First-principles data

Calculations on the reaction Al-O + HCl → Al-Cl + H-O of one molecule with one Al-O bond in amorphous HfAl2O5 (at one 1.85 Å bond picked as typical, with the attacked Al bonded to 4 O, and the leaving O to 3 Al at angles of 119° and 121° to the bond, before the molecule comes) with r2SCAN+rVV10 (remark: a learned potential made the glass) yield a net charge on the attacked Al by Bader partitioning of 2.49 e and a Bader effective charge of the departing O atom of -1.68 e.
With r2SCAN+rVV10, we obtain for the reaction Al-O + H2 → Al-H + H-O of one molecule with one Al-O bond in amorphous Zr2Al2O7 network (at a typical 1.73 Å Al–O bond (attacked Al with CN = 4 to O, leaving O bound to 2 Al + 1 Zr, angles 117° and 130° to the bond), initial state with the molecule next to it) (remark: a learned potential made the glass; other bonds change too) a net charge on the attacked Al by Bader partitioning of 2.48 e, a Bader effective charge of the departing O atom of -1.54 e, a net Bader charge on the reacting molecule's attacking H of -0.10 e and a net Bader charge on the transferring H of 0.09 e.